DFT results

[r²SCAN] In₃Al₃As₄Sb₂ (Cm, no. 8): lattice parameter a = 15.86 angstrom, b-axis length = 4.260 angstrom, cell parameter along the c axis = 10.22 angstrom
[r²SCAN] YPt₂Pd₃ (C2/m, no. 12), Zn_Pt (next to 6 Pd and 6 Pt), substituted fraction x = 1/12: lattice parameter a = 9.824 angstrom, b-axis length = 5.672 angstrom, cell parameter along the c axis = 7.799 angstrom, average of the 12 shortest interatomic distances from the doping site = 2.844 angstrom, volumetric strain based on volume per atom = 0.033 %